Formula; Method; Remark; Electron barrier [eV]; Hole barrier [eV]; measured
Hf3Si2 on ZnS(001); r²SCAN with HSE06 band edges; "this method failed a lab check: a barrier's change between two contacts on one III–V crystal; this method failed a lab check: a barrier's change between two nitrides or other such compounds on Si or Ge"; 0.828; 2.53; -
cubic CaS (100) covered by cubic YB6 (110); r²SCAN+rVV10 with HSE06 band edges; this method failed a lab check: a barrier's change between two metals on one substrate; 0.836; 2.56; -
Os contact on Ge (001); r²SCAN with HSE06 band edges; -; 0.592; 0.0606; Os on Ge: Schottky barrier for electrons = 0.4 eV (300 K, n-type)
TiSe2–1L WSi2N4 interface; r²SCAN+rVV10 with HSE06 band edges; this method failed a lab check: a barrier's change between two contacts, against spectra; 2.29; 0.399; -